DFT results

tetragonal Ni₅MnSe₈ [I4̄m2, no. 119], Fe substitutional on Ni (6-fold site), site fraction 1/10
functional: BEEF-vdW
mean density of states in a window of roughly ±0.4 eV centred on E_F: 0.644 states/eV per atom

tetragonal RuLaGe [P4/nmm, no. 129]
functional: rev-vdW-DF2
mean density of states in a window of roughly ±0.4 eV centred on E_F: 0.699 states/eV per atom

tetragonal AuZr₄As [P4/mcc, no. 124], Ti substitutional on Zr, site fraction 1/16
functional: r2SCAN+D3(BJ)
mean density of states in a window of roughly ±0.4 eV centred on E_F: 0.733 states/eV per atom

tetragonal ZnAgYLa [P4mm, no. 99], Sr substitutional on Y, site fraction 1/8
functional: r²SCAN
mean density of states in a window of roughly ±0.4 eV centred on E_F: 0.834 states/eV per atom

Ag3Cu4 [P1], neutral Ag-on-Cu antisite (next to 6 Ag and 5 Cu), 35-atom cell
functional: GGA-PBEsol
mean density of states in a window of roughly ±0.4 eV centred on E_F: 0.287 states/eV per atom

tetragonal Au₂ScY₂ [P4/mbm, no. 127], neutral O interstitial, 30-site supercell
functional: HSE06
mean density of states in a window of roughly ±0.4 eV centred on E_F: 0.844 states/eV per atom

paramontroseite VO₂ [Pnma, no. 62], Pb substitutional on vanadium, 12.5% Pb doping
functional: GGA-PBEsol
mean density of states in a window of roughly ±0.4 eV centred on E_F: 0.471 states/eV per atom
degree of spin polarisation around E_F: 68.36 %
cell spin magnetic moment: 5 Bohr magnetons
largest atomic spin magnetic moment: 0.824 Bohr magnetons

cubic AgTa₃ [Pm3̄n, no. 223]
functional: r²SCAN
mean density of states in a window of roughly ±0.4 eV centred on E_F: 1.128 states/eV per atom

hexagonal PdCo [P6̄m2, no. 187], Al substitutional on Co (next to 9 Co and 3 Pd), 25% Al doping
functional: LDA
mean density of states in a window of roughly ±0.4 eV centred on E_F: 0.985 states/eV per atom
degree of spin polarisation around E_F: -52.42 %
cell spin magnetic moment: 5.942 Bohr magnetons
largest atomic spin magnetic moment: 2.028 Bohr magnetons

Mg2ScNi9 [R-3m]
functional: r²SCAN
mean density of states in a window of roughly ±0.4 eV centred on E_F: 0.865 states/eV per atom
degree of spin polarisation around E_F: -42.21 %
largest atomic spin magnetic moment: 0.449 Bohr magnetons

monoclinic Au₃BaSi [C2/m, no. 12]
functional: SOGGA
mean density of states in a window of roughly ±0.4 eV centred on E_F: 0.418 states/eV per atom

tetragonal AgYLaMg [P4mm, no. 99], Zn substitutional on Mg, site fraction 1/8
functional: GGA-PBEsol
mean density of states in a window of roughly ±0.4 eV centred on E_F: 0.974 states/eV per atom